Within r²SCAN, Nb4Ru5Zn (space group P4/mmm) is found to have an ε<sub>2</sub>^inter(3 eV) of 29 and an ε<sub>2</sub>^inter(5 eV) of 16.
Within r²SCAN, Ca<sub>3</sub>Pd<sub>7</sub>Au<sub>2</sub> (space group R-3m) is found to have an ε<sub>2</sub>^inter(3 eV) of 9.6 and an ε<sub>2</sub>^inter(5 eV) of 4.9.